Computed values

Task: estimate the dielectric-dependent range-separated hybrid r2SCAN result for interstitial Pt inside the layer in free-standing monolayer 2H-MoTe2 (remark: the defect holds the carrier little better than the perfect sheet does; such values missed their lab check).
Answer: transition level ε(-1/-2) measured from the VBM 1.98 eV, transition level ε(-1/-2) measured down from the CBM -0.07 eV and CTL (-1/-2) w.r.t. vacuum -3.42 eV

Q: What does transition-state theory with Eckart tunneling on ωB97M-V//ωB97X-D3(BJ) give for the gas-phase abstraction Nb(CH3)3Cl2 + OH → Nb(CH2)(CH3)2Cl2 + H2O (remark: not checked against measurements)?
A: The log₁₀ of the second-order rate constant (cm³ molecule⁻¹ s⁻¹) in the infinite-pressure limit at 100 °C is -12.3, the log₁₀ of the second-order rate constant (cm³ molecule⁻¹ s⁻¹) in the infinite-pressure limit at 200 °C is -12.2, the log₁₀ of the second-order rate constant (cm³ molecule⁻¹ s⁻¹) in the infinite-pressure limit at 300 °C is -12.2 and the log₁₀ of the second-order rate constant (cm³ molecule⁻¹ s⁻¹) in the infinite-pressure limit at 400 °C is -12.1.

Task: estimate the ωB97M-V//r2SCAN+rVV10 result for the reaction La(NH2)* + F* + NH3(g) → La(NH2)2* + HF(g) at a top La atom (originally bonded to 9 F) on LaF₃(0001) (1.33 nm² slab cell) (remark: not checked against measurements; a state may be metastable).
Answer: reaction energy for uptake of the ligand 1.66 eV

Task: estimate the r2SCAN result for Li/Sc co-doped rocksalt ZnO with 4.17% Li and 4.17% Sc on the cation sites (stress-free, Zn₄₄Li₂Sc₂O₄₈ SQS supercell, one configuration) (remark: the same calculation in r2SCAN+rVV10 missed its lab check).
Answer: energy difference from the wurtzite phase, E − E_wurtzite 155.5 meV per formula unit

Task: estimate the transition-state theory on r2SCAN+rVV10 result for the reaction Ta-O + CH3OH → Ta-OCH3 + H-O of one molecule with one Ta-O bond in Ta₂O₅ in non-crystalline form (one typical bond, r = 2.11 Å, θ(Ta–O–Ta) = 104°/127° to it, nearest neighbors of attacked Ta: 6 O, of leaving O: 3 Ta) (remark: not checked against measurements; a learned potential made the glass; other bonds change too; the search is unsure in glasses with a metal; the attacked bond doesn't fully break; includes a lasting rearrangement of the glass; no tunnelling or back reaction).
Answer: base-10 logarithm of the per-bond reaction rate in s⁻¹ under equilibrium with the gas phase (p = 1 bar, T = 400 °C) -12.5 and base-10 logarithm of the per-bond reaction rate in s⁻¹ under equilibrium with the gas phase (p = 1 bar, T = 900 °C) -5.8

Q: What does LAK on r2SCAN geometries give for a Ga atom (with a share of the trapped electrons; neighbours O at 1.82, 1.87 and 1.99 Å; nearest metal In at 2.71 Å; 1.54 Å from the defect) at an O vacancy (charge 0; the missing O was bonded to 2 In and 1 Ga; nearest metals Ga at 1.5 Å, In at 1.7 Å, In at 2.5 Å, Ga at 2.8 Å and Zn at 3.1 Å) in non-crystalline In–Ga–Zn oxide with [In]:[Ga]:[Zn] = 2:3:1 (remark: such values missed their lab check; a learned potential made the glass)?
A: The ⁷¹Ga QCC (C_Q) is 22.3 MHz and the η (EFG) is 0.12.

Task: estimate the HSE06+D3(BJ)//r2SCAN+rVV10 result for a cluster of 4 Ni atoms on adsorbate-free Si(100) in the p(2×2) buckled-dimer reconstruction (lowest-energy structure found, unreacted with the surface) (remark: the same calculation in r2SCAN+rVV10 missed its lab check; an atom lies within the surface; the lowest form lies wholly beneath the top layer; rests on an intact structure that is metastable against reacting with the surface; the flat form may be barely stable, or a saddle; the flat form isn't level).
Answer: energy released per atom on forming the adsorbed cluster from free gas-phase atoms (positive if exothermic) 3.82 eV

Q: What does r2SCAN ΔSCF on r2SCAN+rVV10 geometries give for a surface Zn atom (bonded to 4 O; 1.2 Å below the adsorbate-free surface's top heavy atom; one of 3 alike) beside reacted SiHCl3 (split into Cl2HSi (on O) and Cl (on Zn)) on hydroxyl-terminated wurtzite ZnO(0001) with bridging OH at a surface density of 5.6 nm⁻² (θ = 0.92 nm⁻²) (remark: its lab check passed, but had no case like this; the slab has an unscreened polarization field; other products may be lower)?
A: The final-state contribution to the Zn 2p3/2 core-level shift relative to the substrate peak is 0.22 eV.